Simulation summary

formula, system, theory, remark, "decadic logarithm of the rate of uptake on H-terminated Si normalised to that on SiO2 (lower bound, 250 °C)", "upper limit of the log10 uptake rate ratio, H-terminated Si vs. SiO2, at 250 °C"
"Si(100)-(2×1), with one H on each dimer atom versus amorphous SiO2 with 4.1 OH per nm²", "initial uptake of tricarbonyl(trimethylenemethane)ruthenium after the inhibitor (dimethylamino)trimethylsilane (100 Pa; a layer with a one-molecule gap in each cell wherever it stays), precursor at 10 Pa", transition-state theory on HSE06-D3(BJ)//r2SCAN+rVV10 (no better than guessing on published processes), "r2SCAN+rVV10 missed its lab check on sticking probabilities; first steps on ideal surfaces, not a film's selectivity; one patch of a glass that a learned potential made; the limits are for a further step that takes 1 s or no time; the reference surface relaxed to a lower form; the slab has a lower form; this approach missed its lab check on selectivity; uptake on H-terminated Si is rough; uptake on SiO2 is rough", 2.8, 4.2